Simulation summary

| compound | case | method | remark | E_vac − E_VBM [eV] |
|---|---|---|---|---|
| ordered Sb2Te0.25S2.75 | two-dimensional crystal | LDA | doubtful | 5.35 |